Computed values

Crystal; Symmetry; Case; Theory; Result; expt.
Li2CuCl3; P-3m1, No. 164; at 6 GPa; PET-OMAD-S+D3(BJ) (machine-learned potential); volume 13.9 Å³ per atom; -
ordered Hf0.8Zr0.2C; I4/mmm, No. 139; -; PBE; lowest optical phonon at the zone centre (negative if imaginary) 92.70 cm⁻¹; -
Nb2CSn MAX phase; -; -; LDA; theoretical band gap 0.00 eV; band gap 0 eV (a metal, no gap)
WSeO6; P6/mmm, No. 191; -; PBEsol; density of states within about 0.4 eV of the Fermi level 0.317 states/eV per atom; -